Calculated properties

Crystal & System & Method & Remark & Result \\
\hline
H-precovered 4H-SiC(0001) surface with bilayer steps, bare only where the reaction needs open sites & reaction B(CH3)3(g) → B(CH3)2* + CH3* (dissociative adsorption) at two neighbouring atoms of a step's edge (bare C and bare C), A = 2.62 nm² per surface cell & HSE06-D3(BJ)//r2SCAN+rVV10 & not checked against measurements & ΔE$_{ads}$ before reaction (negative if bound) -0.42 eV; reaction energy from separated reactants to product -2.79 eV \\
OH-terminated m-ZrO$_{2}$($\bar{1}$11) (4.5 bridging OH nm⁻²) & Mo atom (in ClMoO2; bonded to 2 O and Cl, and to 2 O of the surface) of the adsorbed product of the step O-H* + MoO2Cl2 → O-MoO2Cl* + HCl, 0.75 nm⁻² coverage & r2SCAN on r2SCAN+rVV10 geometries & the product may have lower forms; less sure, as electrons probably drifted into a level that the hole pulls down & net Bader charge of the core-ionized molybdenum atom, core-hole charge included 2.30 e; adsorbate Bader electron gain in the core-hole state (overstates charge transfer) 0.62 \\
SiCl$_{3}$ adsorbate on the Si termination of TiSi(210) (axis convention b < c < a) & - & RPBE//rev-vdW-DF2 & the same calculation in rev-vdW-DF2 missed its lab check & formation energy taking HCl(g), SiH$_{4}$(g) and H$_{2}$(g) as reference states -2.63 eV \\
[Ag(H$_{2}$O)$_{5}$]⁺ in aqueous solution & trigonal-bipyramidal coordination, total spin 0 & B3LYP-D4/C-PCM with no outer waters & a structure keeps a stray imaginary mode & shortest silver–water bond length 2.478 Å; max. silver–water bond length r(Ag–O$_{w}$) 2.505 Å \\
neutral H atom interacting with a neutral Hg atom in vacuum & lowest potential curve found, separated-atom asymptote set to zero & scalar-relativistic MP2 & not checked against measurements & interaction energy at a separation of 1.3 Å 1.503 eV; interaction energy at a separation of 1.4 Å 0.647 eV; interaction energy at a separation of 1.5 Å 0.187 eV; interaction energy at a separation of 1.6 Å -0.025 eV \\
Si-O bond breaking by HF(aq) plus H$_{3}$O⁺(aq) in SiO$_{2}$ modeled as a Si(OH)F$_{2}$-OSiH$_{3}$ cluster & 1 M pre-complexed etchant, +3 explicit H2O, associative route & ωB97M-V/SMD//B3LYP-D4 & this method missed its lab check & electronic energy of the post-reaction complex with respect to the separated reactants -49.8 kJ/mol \\
amorphous oxide with a metal composition of In:Ga:Zn = 1:3:2 & 96 O atoms, quenched, defect-free, sample ID 5 & r2SCAN & such values missed their lab check; a learned potential made the glass & mean abs(C_Q) of O-17 over all sites 4.15 MHz; mean oxygen-17 quadrupolar coupling magnitude C_Q for the 65 atoms with 3 metal nearest neighbours 4.92 MHz; mean oxygen-17 quadrupolar coupling magnitude C_Q for the 30 atoms with 4 metal nearest neighbours 2.45 MHz \\
clean NiAl(110) & HfCl4 adsorbed on a full inhibitor layer of aniline (bound by aniline → C6H6N* + ½ H2; 4.3 per nm²), less one molecule per cell,, A = 0.92 nm² per cell & r2SCAN+rVV10 & not checked against measurements & E$_{ads}$ of the molecule (negative = bound) -0.64 eV \\